Computed values

1. α-NaFeO2-type KCeS2: r²SCAN+rVV10 mean on-site force constant Φ_ii of K 38 N/m, mean on-site force constant Φ_ii of Ce 132 N/m, mean on-site force constant Φ_ii of S 80 N/m
2. HfVO4 (space group P2/c), evaluated at temperature T = 300 K: r²SCAN+U 50% thermal conductivity accumulation frequency at 100 nm grain size 98 1/cm, 90% thermal conductivity accumulation frequency at 100 nm grain size 392 1/cm